DFT results

r2SCAN+rVV10 gives a freestanding Hf0.5Zr0.5O2 membrane with (011) faces and 8 cation layers, derived from the polar oIII polymorph (Pca2_1) (polar axis: c, ordering: alternate Hf and Zr planes, adsorbates: none, face labels: by as-cut polarization) (remark: not checked against measurements; the film left that phase as it relaxed, and what it became depends on the search) an average bond length d_avg of O coordinated to 3 metal atoms at the surface with positive polarization charge of 2.15 angstrom and a ⟨q_Bader⟩ of O_3c at the positive polar surface of -1.31 e.
r2SCAN+rVV10 predicts that an unsupported (100) nanosheet comprising 8 cationic layers of t-HfO2 (P42/nmc) (indices referred to a 3.6 × 3.6 × 5.2 Å cell, 3 O adsorbed as peroxide per 37 Å² surface cell on each side) (remark: not checked against measurements; it may have no barrier to the lower form; only metastable) has a mean bond length of oxygen with 3 cation neighbours on the face of higher vacuum level E_vac of 2.06 angstrom, a mean atoms-in-molecules (AIM) charge per O atom bonded to 3 cations at the face whose vacuum level lies higher of -1.28 e, a mean bond length of peroxide O bound to 1 cation (at the face with the higher vacuum level) of 2.02 Å, a mean Bader charge of peroxide O bound to 1 cation (at the face with the higher vacuum level) of -0.54 e, a mean bond length of peroxide O bound to 2 cations (at the face with the higher vacuum level) of 2.15 Å and a mean Bader charge of peroxide O bound to 2 cations (at the face with the higher vacuum level) of -0.74 e.
r2SCAN+rVV10 gives a freestanding ZrO2 membrane with (-111) faces and 2 cation layers, derived from the monoclinic P21/c polymorph (4 × (O → 2 F) per face per cell, cell area 44 Å²) (remark: not checked against measurements; it may have no barrier to the lower form; only metastable) an avg. O bond length (O CN = 3, lower-E_vac side) of 2.12 angstrom, an avg. O Bader charge (bound to 3 cations, lower-E_vac face) of -1.29 e, an avg. O bond length (O CN = 4, lower-E_vac side) of 2.20 angstrom and an avg. O Bader charge (bound to 4 cations, lower-E_vac face) of -1.34 e.